r2SCAN with HSE06 band edges predicts that a Li_Cd center in Cu2CdGeSe2S2 in Fmm2, orthorhombic (at the defect's most favorable μ limit) has a ΔEf(q = 0) with the Fermi energy at the VBM of 0.65 eV and a ΔEf(q = -1) with the Fermi energy at the VBM of 0.70 eV.
r2SCAN with HSE06 band edges gives a V_Ag center in Ag2GaAlO4 in P-3m1, trigonal (μi fixed by the host's decomposition phases) a ΔEf(q = 0) with the Fermi energy at the VBM of 2.16 eV and a ΔEf(q = -1) with the Fermi energy at the VBM of 2.28 eV.
r2SCAN with HSE06 band edges gives N on S's site in Cu2ZnSnS4 in Pmn21 (site 2a at 0 0.67 0.38, in the growth that favours it most) (remark: further charges may be stable) a ΔEf(q = 0) with the Fermi energy at the VBM of 2.77 eV and a ΔEf(q = -1) with the Fermi energy at the VBM of 3.23 eV.
r2SCAN+rVV10 with HSE06 band edges gives W on Ta's site in Tl3Cu3Ta2S8 in C2 (in the growth that favours it most) a ΔEf(q = +1) with the Fermi energy at the VBM of -0.75 eV, a ΔEf(q = 0) with the Fermi energy at the VBM of 0.94 eV, a ΔEf(q = -1) with the Fermi energy at the VBM of 3.44 eV and a ΔEf(q = -2) with the Fermi energy at the VBM of 6.29 eV.